Compound  Space group  Theory  Shear modulus [GPa]  Young's modulus [GPa]  Poisson ratio  Density [g/cm³]  Hydrostatic bulk modulus [GPa]  Universal anisotropy index
Sc2CrSi2  C2/m  DFT-r2SCAN  68.1  167  0.22  3.75  100  0.33
tetragonal MnCo2InN  No. 123  DFT-r2SCAN  84.2  218  0.30  8.49  178  0.49
Ba4Zn2Al3  C2/m  DFT-r2SCAN  16.4  40.1  0.22  4.34  23.6  0.51
Mo2Mn21C6  Fm-3m  DFT-r2SCAN  114  275  0.20  7.70  154  0.01